According to DFT (PBEsol), CrPt5 in P4/mmm (+1% biaxial strain in the (001) plane) has a relative change in the (001) interplanar spacing of -1.083 %.